| crystal | symmetry | case | method | result |
|---|---|---|---|---|
| Si₆ON₇ | P1 | mid pair | DFT (PBE) | a 5.722 Å; unit-cell edge length b 7.818 Å; length of lattice vector c 7.829 Å; minimum distance between the two oxygen atoms 3.100 Å |
| NaCuSe | P4/nmm | (100) surface, 4.0 Å film | DFT (PBEsol) | electron affinity χ 2.69 eV |